Compound; Space group; System; Method; Result
monoclinic YInSc2Al2N6; Cm, #8; shear strain of +1.5% between the [001] and [010] directions; r²SCAN; "nearest-neighbor distance averaged over all atoms 2.135 Å; distance from indium to the closest atom in its first coordination shell 2.252 Å; longest In bond length in the first coordination shell 2.382 Å"
orthorhombic ordered K0.5Rb1.5PdH2; Amm2, #38; ε = -2.4% along [010], all other strain components zero; HSE; "nearest-neighbor distance averaged over all atoms 2.196 Å; distance from palladium to the closest atom in its first coordination shell 1.690 Å; longest Pd bond length in the first coordination shell 1.710 Å"
Li5PS; P4/mmm; +1.6% uniaxial strain along [001], other dimensions held; r²SCAN; "nearest-neighbor distance averaged over all atoms 2.509 Å; distance from phosphorus to the closest atom in its first coordination shell 2.613 Å; longest P bond length in the first coordination shell 2.874 Å"
orthorhombic In2Al3As3Bi2; Imm2, #44; fixed In2Al3As3Sb2 cell; r²SCAN; "nearest-neighbor distance averaged over all atoms 2.568 Å; average distance from the Bi site to its 4 nearest neighbors 2.742 Å"